First-principles data

HfTi3O8 (P-1)
functional: DFT (r2SCAN)
vibrational contribution to the free energy at 50 K: 74 meV/atom
vibrational contribution to the free energy at 100 K: 73 meV/atom
vibrational contribution to the free energy at 200 K: 66 meV/atom
vibrational contribution to the free energy at 298 K: 53 meV/atom
vibrational contribution to the free energy at 600 K: -22 meV/atom
vibrational contribution to the free energy at 1000 K: -177 meV/atom

GdY15O24 (C2)
functional: DFT (r2SCAN)
vibrational contribution to the free energy at 50 K: 59 meV/atom
vibrational contribution to the free energy at 100 K: 58 meV/atom
vibrational contribution to the free energy at 200 K: 49 meV/atom
vibrational contribution to the free energy at 298 K: 32 meV/atom
vibrational contribution to the free energy at 600 K: -56 meV/atom
vibrational contribution to the free energy at 1000 K: -231 meV/atom

α-cristobalite SiO2 (P41212)
functional: DFT (r2SCAN)
vibrational contribution to the free energy at 50 K: 105 meV/atom
vibrational contribution to the free energy at 100 K: 104 meV/atom
vibrational contribution to the free energy at 200 K: 97 meV/atom
vibrational contribution to the free energy at 298 K: 85 meV/atom
vibrational contribution to the free energy at 600 K: 19 meV/atom
vibrational contribution to the free energy at 1000 K: -117 meV/atom

MgSnTe2 (P3m1)
functional: r²SCAN+rVV10
vibrational contribution to the free energy at 50 K: 21 meV/atom
vibrational contribution to the free energy at 100 K: 13 meV/atom
vibrational contribution to the free energy at 200 K: -16 meV/atom
vibrational contribution to the free energy at 298 K: -57 meV/atom
vibrational contribution to the free energy at 600 K: -226 meV/atom
vibrational contribution to the free energy at 1000 K: -509 meV/atom

RbBe2(BO3)F2 (R32)
functional: DFT (r2SCAN)
vibrational contribution to the free energy at 50 K: 97 meV/atom
vibrational contribution to the free energy at 100 K: 95 meV/atom
vibrational contribution to the free energy at 200 K: 85 meV/atom
vibrational contribution to the free energy at 298 K: 70 meV/atom
vibrational contribution to the free energy at 600 K: -7 meV/atom
vibrational contribution to the free energy at 1000 K: -159 meV/atom

Ta5B6 (Cmmm)
functional: DFT (r2SCAN)
vibrational contribution to the free energy at 50 K: 75 meV/atom
vibrational contribution to the free energy at 100 K: 73 meV/atom
vibrational contribution to the free energy at 200 K: 65 meV/atom
vibrational contribution to the free energy at 298 K: 51 meV/atom
vibrational contribution to the free energy at 600 K: -28 meV/atom
vibrational contribution to the free energy at 1000 K: -188 meV/atom

Li4FeSbO6 (C2)
functional: r²SCAN+U
vibrational contribution to the free energy at 50 K: 68 meV/atom
vibrational contribution to the free energy at 100 K: 67 meV/atom
vibrational contribution to the free energy at 200 K: 61 meV/atom
vibrational contribution to the free energy at 298 K: 47 meV/atom
vibrational contribution to the free energy at 600 K: -31 meV/atom
vibrational contribution to the free energy at 1000 K: -190 meV/atom

BaSr2TiO5 (Immm)
functional: DFT (r2SCAN)
vibrational contribution to the free energy at 50 K: 51 meV/atom
vibrational contribution to the free energy at 100 K: 49 meV/atom
vibrational contribution to the free energy at 200 K: 36 meV/atom
vibrational contribution to the free energy at 298 K: 15 meV/atom
vibrational contribution to the free energy at 600 K: -89 meV/atom
vibrational contribution to the free energy at 1000 K: -285 meV/atom

AgAuCl4 (C2/c)
functional: r²SCAN+rVV10
vibrational contribution to the free energy at 50 K: 27 meV/atom
vibrational contribution to the free energy at 100 K: 20 meV/atom
vibrational contribution to the free energy at 200 K: -7 meV/atom
vibrational contribution to the free energy at 298 K: -44 meV/atom
vibrational contribution to the free energy at 600 K: -200 meV/atom
vibrational contribution to the free energy at 1000 K: -467 meV/atom

Sr4GeN4 (P21/c)
functional: DFT (r2SCAN)
vibrational contribution to the free energy at 50 K: 49 meV/atom
vibrational contribution to the free energy at 100 K: 46 meV/atom
vibrational contribution to the free energy at 200 K: 32 meV/atom
vibrational contribution to the free energy at 298 K: 9 meV/atom
vibrational contribution to the free energy at 600 K: -101 meV/atom
vibrational contribution to the free energy at 1000 K: -304 meV/atom

aragonite-type PbCO3
functional: DFT (r2SCAN)
vibrational contribution to the free energy at 50 K: 90 meV/atom
vibrational contribution to the free energy at 100 K: 86 meV/atom
vibrational contribution to the free energy at 200 K: 71 meV/atom
vibrational contribution to the free energy at 298 K: 48 meV/atom
vibrational contribution to the free energy at 600 K: -53 meV/atom
vibrational contribution to the free energy at 1000 K: -237 meV/atom

RhOF (Pmmn)
functional: r²SCAN+rVV10
vibrational contribution to the free energy at 50 K: 70 meV/atom
vibrational contribution to the free energy at 100 K: 68 meV/atom
vibrational contribution to the free energy at 200 K: 61 meV/atom
vibrational contribution to the free energy at 298 K: 46 meV/atom
vibrational contribution to the free energy at 600 K: -33 meV/atom
vibrational contribution to the free energy at 1000 K: -194 meV/atom

CuAlO(AsO4) (P21/c)
functional: DFT (r2SCAN)
vibrational contribution to the free energy at 50 K: 80 meV/atom
vibrational contribution to the free energy at 100 K: 79 meV/atom
vibrational contribution to the free energy at 200 K: 71 meV/atom
vibrational contribution to the free energy at 298 K: 56 meV/atom
vibrational contribution to the free energy at 600 K: -23 meV/atom
vibrational contribution to the free energy at 1000 K: -180 meV/atom

Cs3Bi2 (C2/c)
functional: r²SCAN+rVV10
vibrational contribution to the free energy at 50 K: 5 meV/atom
vibrational contribution to the free energy at 100 K: -10 meV/atom
vibrational contribution to the free energy at 200 K: -57 meV/atom
vibrational contribution to the free energy at 298 K: -117 meV/atom
vibrational contribution to the free energy at 600 K: -343 meV/atom
vibrational contribution to the free energy at 1000 K: -705 meV/atom

C6H8CdN10O2 (Fdd2)
functional: r²SCAN+rVV10
vibrational contribution to the free energy at 50 K: 184 meV/atom
vibrational contribution to the free energy at 100 K: 183 meV/atom
vibrational contribution to the free energy at 200 K: 176 meV/atom
vibrational contribution to the free energy at 298 K: 165 meV/atom
vibrational contribution to the free energy at 600 K: 109 meV/atom
vibrational contribution to the free energy at 1000 K: -3 meV/atom

TiS3 (P2_1/m)
functional: r²SCAN+rVV10
vibrational contribution to the free energy at 50 K: 48 meV/atom
vibrational contribution to the free energy at 100 K: 46 meV/atom
vibrational contribution to the free energy at 200 K: 34 meV/atom
vibrational contribution to the free energy at 298 K: 13 meV/atom
vibrational contribution to the free energy at 600 K: -92 meV/atom
vibrational contribution to the free energy at 1000 K: -288 meV/atom